Calculated properties

According to r²SCAN+rVV10, the band of the antisymmetric C-H stretch of CH3 bonded to N (mixed with the symmetric C-H stretch of CH3 bonded to C; 2 modes per cell) at the reacting site before the step O-Hf(NEtMe)(OH)2* + H2O → O-Hf(OH)3* + HNEtMe (earlier: Hf(NEtMe)4 binds at O-H and loses NEtMe as HNEtMe, then H2O replaces the grafted group's NEtMe with OH, releasing HNEtMe (twice)) on OH-terminated α-cristobalite SiO2(101) with 4.9 single Si-OH groups per nm² (cell area 1.6 nm²) has a bond length averaged over the stretching bonds of 1.098 angstrom, a Cartesian interatomic force constant along the bond of 28.4 eV/Å² and a weight of the assigned motion in the band of 78 %.